With DFT-PBEsol, we obtain for YSc₅N₆ in Pmmm (biaxially strained by +1.6% in the (001) plane) an energy relative to the unstrained structure of 8.021 meV atom⁻¹ and a direction-averaged in-plane stress σ_ip (positive for tension) of 6.920 GPa. Calculations on AlW in Cmmm with PW91 yield a volume of 15.4 Å3/atom. Calculations on cubic CaVO3 in Pm-3m (at 6 GPa) with DFT-r2SCAN (remark: doubtful) yield a net magnetization of 0.16 μB per atom. With HSE06@PBE, we obtain for LiBGeO₄ in I-4 ([110]–[001] shear strain: +4.5%) a computed smallest valence-to-conduction band gap at the same k-point of 6.651 eV. With DFT-PBE, we obtain for an ultrathin sheet of ScGe₂SbS₅ (remark: doubtful) an E_vac − E_VBM of 6.42 eV. Calculations on BaPbZr₂O₆ in Cmmm with DFT (LDA) yield a calculated density of 7.391 g/cm3, a nearest-neighbor distance averaged over all atoms of 2.199 Å, an a-axis length of 8.138 Å, a unit cell dimension b of 8.258 Å, a c-axis lattice parameter of 4.165 Å and a shortest Pb nearest-neighbor distance of 2.693 Å. With SevenNet-0 (machine-learned potential), we obtain for SnCdF₄ in R-3m a volume of 15.2 Å3/atom. Calculations on K₅CuSb₂ in R-3m (biaxially strained by +2.4% in the (0001) plane) with DFT-PBEsol (remark: doubtful) yield a directionally averaged hole effective mass (harmonic mean) of 1.007 m_e. Calculations on ordered Mg₀.₅Zn₀.₅SiO₃ in C2/c with rigid-ion Morse (force field) yield a volume of 11.1 Å3/atom. With MACE-MPA-0 (machine-learned potential), we obtain for Ta3NbC4 in P-6m2 a bulk modulus B_0 of 298 GPa. With DFT-r2SCAN, we obtain for MnCoNi6 in P4/mmm (+1.6% biaxial strain in the (001) plane) a net magnetization of 1.24 μB per atom. With LAK, we obtain for ordered SnZr₀.₅Ti₀.₅O₃ in P4mm a directionally averaged hole effective mass (harmonic mean) of 0.573 m_e. With DFT (LDA), we obtain for VNi₃GeSi₃ in Pm a DOS near E_F (about ±0.2 eV) of 0.473 states/eV per atom. With DFT-PBE, we obtain for GeO₂ (germanium dioxide) in P6₃22 a directionally averaged hole effective mass (harmonic mean) of 2.507 m_e. Calculations on an ultrathin sheet of SnS₂ (tin disulfide) (in-plane strain: +4.5%, biaxial) with DFT-r2SCAN yield an effective mass of electrons of 0.42 m_e. Calculations on ordered Mg₀.₃₇₅Zn₀.₆₂₅O in Pm ([001]–[010] shear strain: +2.25%) with DFT-PBE (remark: doubtful: the differences between the cells may be largely numerical noise or rounding) yield a directionally averaged hole effective mass (harmonic mean) of 0.749 m_e. With MEAM (force field), we obtain for Fe₂Co₃Ni₃ in Pmmm (biaxially strained by +4.5% in the (001) plane) a volume of 11.7 Å3/atom. Calculations on W₃Co₃Ge₂Si in P-62m (constrained to the Ti₃Co₃Ge₂Si lattice) with DFT-PBEsol yield a nearest-neighbor distance averaged over all atoms of 2.397 Å and a ⟨d_NN⟩ (W site, 15-fold coordination) of 2.834 Å. Calculations on VCoAg in Imm2 with DFT-PBE (remark: doubtful) yield an a-axis length of 2.966 Å, a unit cell dimension b of 3.117 Å, a c-axis lattice parameter of 9.050 Å, a calculated density of 8.641 g/cm3, a nearest-neighbor distance averaged over all atoms of 2.504 Å and a smallest first-neighbour distance of cobalt of 2.381 Å. With DFT-PBEsol, we obtain for Fe6Ga2C in P4/mmm (-3.6% biaxial strain in the (100) plane, other dimensions held) (remark: doubtful) an energy relative to the unstrained structure of 51.84 meV atom⁻¹. Calculations on Pd₃CuSn₄ in P-3m1 (constrained to the Au₃CuSn₄ lattice) with DFT-PBE yield a DOS near E_F (about ±0.2 eV) of 0.568 states/eV per atom. With DFT-r2SCAN, we obtain for VCr₂Sn in Fm-3m (remark: doubtful) an elastic modulus C12 of 75.11 GPa, an elastic modulus C44 of 107.4 GPa, a largest on-site spin moment of 2.577 Bohr magnetons, a Hill-averaged Poisson ratio of 0.202, a v_L (polycrystal) of 5.673 km s⁻¹ and a transverse elastic wave velocity in the polycrystal of 3.466 km s⁻¹. Calculations on CuPt-ordered Ga₀.₅Al₀.₅As in R3m with SevenNet-0 (machine-learned potential) (remark: without LO-TO splitting) yield a highest Γ-point phonon frequency of 293 cm-1. Calculations on TiCrN2 in P4/mmm with optB86b-vdW yield a net magnetization of 0.60 μB per atom. With DFT-PBE, we obtain for V₃Mn in Cmmm (uniaxial [001] strain of -1.2%) a distance from manganese to the furthest atom in its first coordination sphere of 2.938 Å and an average lateral strain of 0.455 %. With RPBE, we obtain for kesterite-type Cu₂HgSnS₄ a volume of 23.3 Å3/atom. With DFT (LDA), we obtain for TiBrCl in Imma (remark: doubtful) an effective mass of electrons of 1.28 m_e. With PET-MAD-S 1.6 (machine-learned potential), we obtain for TiRuO₃ in R3c (at 5 GPa) (remark: doubtful: it relaxed to a cell whose proportions differ from the given one's by over 8%) a volume of 10.1 Å3/atom. With AM05, we obtain for ZrW₂N₃ in I4/mmm a DOS near E_F (about ±0.2 eV) of 0.495 states/eV per atom. Calculations on a sheet of MoS2 with revPBE yield an E_vac − E_VBM of 5.74 eV. Calculations on VHfTa₂Ge₂ in Amm2 (at 6 GPa) with DFT-r2SCAN yield a DOS near E_F (about ±0.2 eV) of 0.616 states/eV per atom. Calculations on LiDyCrO₄ in Pmmn with PBE+U yield a formation energy of -2.77 eV/atom.